When barium carbonate (001) [Pnma] (d_slab = 8.9 Å) is calculated with PBE+D3(BJ), the theoretical energy gap is 3.41 eV.

We ran PBEsol on ZrMnO3 [R-3] and found that its cell parameter a is 5.392 angstrom and its c lattice constant is 14.24 angstrom.